{"compound": "hexagonal Xe", "space_group": "P63/mmc", "method": "rVV10", "remark": "without LO-TO splitting", "highest zone-center phonon frequency [cm⁻¹]": 55}